At the HSE06@PBE level, a two-dimensional (2D) nanosheet of SnSSe (+1.5% uniaxial strain in its plane, at right angles to a shortest lattice vector) shows an electron affinity of 5.20 eV.